r²SCAN run on ordered Ba0.5Ca0.5O2 in P4/mmm, No. 123 finished: net spin moment = 0.00 μB per atom
r²SCAN run on Y2Zr2N3 in C2/m finished: net spin moment = 0.00 μB per atom
GGA-PBEsol run on Ta3Al2C in P4132, No. 213 finished: net spin moment = 0.00 μB per atom
r²SCAN run on Zr2MnIr3 in R-3m, No. 166 finished: net spin moment = 0.00 μB per atom
r2SCANh run on Mn2GaSbO6 in R3, No. 146 finished: net spin moment = 0.00 μB per atom
r2SCAN+rVV10 run on Sc3PTe3 in P21/m, No. 11 finished: net spin moment = 0.00 μB per atom
r2SCAN+U run on Ca2CrO4 in Pna21, No. 33 (remark: the magnetic order is undecided) finished: net spin moment = 0.00 μB per atom
r²SCAN run on Sc2Hf3N5 in C2/m, No. 12 finished: net spin moment = 0.00 μB per atom